Compound  Space group  Case  Functional  Remark  Defect formation energy [eV]
MgAgAs-type ScAuSn  -  neutral tin vacancy, under tin-rich conditions  r2SCAN  ends as Au on Sn's site beside a vacancy of Au  3.11
ordered ZnSe₀.₅S₀.₅  P3m1  neutral sulfur vacancy, under sulfur-rich conditions  r2SCAN  -  4.06
Pu4Fe3Al16  P4/mmm  neutral Al vacancy, site 4j at 0.28 0.28 0, Al-rich  r2SCAN  ends as Fe on Al's site beside a vacancy of Fe  1.59
Ag₂F₅  P-1  neutral fluorine vacancy, Wyckoff 2i, x = 0.47, y = 0.57, z = 0.88, fluorine-rich growth  r2SCAN  -  1.70
LaAuAl  Pnma  neutral lanthanum vacancy, under lanthanum-rich conditions  r2SCAN  -  2.49
TaMoN  P4/nmm  neutral nitrogen vacancy, under nitrogen-rich conditions  r2SCAN  -  3.36
B2 LaMg  Pm-3m  neutral lanthanum vacancy, under lanthanum-rich conditions  r2SCAN  -  2.04
chalcopyrite CuGaSe₂  I-42d  neutral selenium vacancy, under selenium-rich conditions  r2SCAN  -  2.89
Ba₄La₂Cu₆O₁₃  Fmmm  neutral oxygen vacancy, Wyckoff 4a, (x, y, z) = (0, 0, 0), O-rich chemical potentials  r2SCAN  -  1.19
Dy2CuB8O16  P21/c  neutral B vacancy, site 4e at 0.13 0.69 0.12, B-rich  r2SCAN  -  9.35
MoTe₂  P-6m2  neutral tellurium vacancy, 2h site at (1/3, 2/3, 0.06), Te-rich conditions  r²SCAN+rVV10  -  2.79
K₃BS₃  P2₁/c  neutral boron vacancy, under boron-rich conditions  r²SCAN+rVV10  -  3.13
Si₂BAs  I-42d  neutral arsenic vacancy, under arsenic-rich conditions  r2SCAN  -  3.60
MgV₂O₄  I4₁/a  neutral oxygen vacancy, under oxygen-rich conditions  r²SCAN+U  -  6.25
Ag2GaAlTe4  I-4  neutral Ag vacancy, site 2c at 0 0.5 0.25, Ag-rich  r²SCAN+rVV10  -  0.45
double perovskite Ba₂NiWO₆  -  neutral nickel vacancy, under nickel-rich conditions  r²SCAN+U  -  4.82
xenotime YPO₄  I4₁/amd  neutral oxygen vacancy, under oxygen-rich conditions  r2SCAN  -  5.30
Y₅Ge₂O₁₂  C2/m  neutral germanium vacancy, under germanium-rich conditions  r2SCAN  -  7.04
Bi₆SeO₁₂  R-3  neutral oxygen vacancy, 18f position, fractional coordinates 0.04, 0.16, 0.89, oxygen-rich environment  r2SCAN  Another defect let the crystal relax to a form that is 7 meV per atom lower, so the crystal is unstable at 0 K, and these numbers are for the undistorted form  0.72
Sr5Nb5O17  Pnnm  neutral Sr vacancy, site 4g at 0.49 0.09 0, Sr-rich  r2SCAN  -  3.26
Ruddlesden-Popper Sr₂IrO₄  -  neutral iridium vacancy, under iridium-rich conditions  r2SCAN  -  1.30
Cu₂GaAlO₄  P-3m1  neutral oxygen vacancy, Wyckoff position 2d (1/3, 2/3, 0.09), O-rich conditions  r2SCAN  -  5.02
TaPd₉In₂  P4/mmm  neutral tantalum vacancy, under tantalum-rich conditions  r2SCAN  -  3.73
AlMoO(PO4)2  P4/ncc  neutral O vacancy, site 4c at 0.25 0.25 0.48, O-rich  r²SCAN+U  -  2.64
YbOs₂Si₂  I4/mmm  neutral osmium vacancy, under osmium-rich conditions  r2SCAN  -  1.79
CaCTeO₅  Pbca  neutral calcium vacancy, under calcium-rich conditions  r2SCAN  -  11.28
MnH₂CPO₆  C2/m  neutral hydrogen vacancy, under hydrogen-rich conditions  r²SCAN+U  -  2.27
ScSb₃Te₆  R-3m  neutral antimony vacancy, under antimony-rich conditions  r²SCAN+rVV10  ends as Te on Sb's site beside a vacancy of Te  1.73
NiRh2O4  I41md  neutral O vacancy, site 8b at 0 0.27 0.86, O-rich  r²SCAN+U  Another defect let the crystal relax to a form that is 4 meV per atom lower, so the crystal is unstable at 0 K, and these numbers are for the undistorted form  3.18
TaCo₂B  P2₁/c  neutral boron vacancy, under boron-rich conditions  r2SCAN  -  2.45
ThNi5  P6/mmm  neutral Th vacancy, Th-rich  r2SCAN  -  5.32
Ta₅N₆  P6₃/mcm  neutral tantalum vacancy, Wyckoff position 4d (1/3, 2/3, 0), Ta-rich conditions  r2SCAN  -  -0.17